First-principles data

beta′-ZnAg | PW91 (remark: doubtful) | mean Fermi velocity: 14.25 10⁵ m/s